Calculated properties

| Formula | Space group | Case | Theory | Remark | Result |
|---|---|---|---|---|---|
| tetragonal PbTh | I41/amd, #141 | - | DFT (r2SCAN) | - | ΔH_f -0.4 eV per atom |
| hexagonal IrFe3 | P63/mmc, #194 | - | DFT (r2SCAN) | - | volume 13 Å3/atom |
| orthorhombic Cu2SiTeSe2(010) | Imm2, #44 | - | RPBE | - | oxygen adsorption energy calculated with the RPBE functional 1.23 eV; E_ads of CO (RPBE) -0.59 eV; RPBE adsorption energy of O relative to that of CO 1.82 eV |
| MgGaAl | I41/amd | elements: metals | DFT (r2SCAN) | - | lowest energy change on exchanging the positions of two dissimilar atoms 0.18 eV |
| Mg2Sn2As3P | C2 | - | r2SCAN+rVV10 | - | net magnetization 0.0 μB/atom |
| hexagonal ZnHf5Sb3(11-20) | P63/mcm, #193 | - | DFT (r2SCAN) | - | vacuum work function 3.8 eV |
| orthorhombic ordered Zr0.4Ti0.6SnO3 | Pmm2, #25 | - | DFT (r2SCAN) | - | ΔH_f -2.5 eV per atom |
| ZnGa3ON3 | P1 | - | hybrid DFT (HSE06) | - | theoretical smallest valence-to-conduction band separation at the same k-point 2.65 eV |
| tetragonal Hg7SrRb16F32 | P4/mmm, #123 | - | DFT (r2SCAN) | - | net magnetization 0.0 μB/atom |
| hexagonal Rh17V36SiC18 | P-6m2, #187 | element: Si | a learned potential, harmonic, on a structure that the potential relaxed and DFT didn't | - | MLIP-predicted lowest ω_opt(Γ) (< 0 if imaginary) 80 cm⁻¹; highest Γ-point phonon frequency without LO-TO splitting (machine-learning potential) 748 cm⁻¹; lowest cell-doubling zone-boundary phonon frequency (MLIP, imaginary modes shown as negative) 42 cm⁻¹; wavenumber of the largest imaginary mode from a machine-learned force field (written as negative, 0 if absent) 0 cm⁻¹; maximum phonon frequency (machine-learning potential) 756 cm⁻¹; first moment of the normalised phonon DOS from a machine-learned potential 349 cm⁻¹ |
| monoclinic Ga3SiCN3 | Pm, #6 | Zn-on-Ga substitution | r2SCAN, against HSE06's band edges | - | distance of the deepest charge transition level from the closer band edge 0.92 eV; acceptor ionization energy 0.92 eV |
| Zr3Si | P42/n | - | DFT (r2SCAN) | −3.30 eV on another face | E_ad of F using r²SCAN -3.031 eV |
| orthorhombic B4PF9 | Pnma, #62 | - | DFT (r2SCAN) | - | ρ_calc 1.94 g/cc; decomposition energy (negative if stable) 249 meV/atom; cohesive energy E_c 4.96 eV per atom |
| monoclinic SnTi23Zn12O60 | Cm, #8 | - | hybrid DFT (HSE06) | - | theoretical E_g 4.4 eV |
| Mg8In7RuF40 | C2 | - | DFT (r2SCAN) | - | ΔH_f -3.1 eV per atom |
| Ta2VO6 | P42/mnm | - | DFT (r2SCAN) | - | elongation ratio of the Wulff shape 1.29; Wulff shape flatness 1; fraction of the Wulff shape covered by the predominant {hkl} family 48 %; area-averaged γ of the equilibrium crystal shape (ECS) 1.36 J m-2; formation energy ΔE_f for a 5 nm crystallite -2.845 eV per atom; sphericity of the Wulff shape 0.92 |